When C on Si's site next to a vacancy of O in α-quartz SiO2 (P3221) (charge +2, C1 symmetry, local vibrational mode: the 2nd highest of 2 found about its light atoms) is calculated with PBEsol at r2SCAN's lattice (remark: its lab check passed, but had no case like this; further local modes may be missing), the harmonic wavenumber is 1477 cm-1.